DFT results

r2SCAN+rVV10 gives Ba2TiSnS6 [P-3m1] a volume per atom of 24.0 Å³/atom.

r2SCAN+rVV10 gives MgGaSe2Br [P3m1] a magnetization M of 0.00 μB per atom.